Simulation summary

compound, symmetry, functional, result
Cs3TlSe3, "C2/m, No. 12", r2SCAN+rVV10, "electrons per atom (filled shells, Cs 5p) 6.0; band centre from the valence band top (filled shells, Cs 5p) -7.92 eV; electrons per atom (filled shells, Tl 6s) 1.2; band centre from the valence band top (filled shells, Tl 6s) -5.74 eV; electrons per atom (filled shells, Tl 6p) 1.6; electrons per atom (filled shells, Se 4p) 5.0"
Sr2In2Ga, "C2/m, No. 12", r2SCAN, "electrons per atom (filled shells, Ga 4p) 2.6; band centre from the Fermi level (filled shells, Ga 4p) -2.30 eV"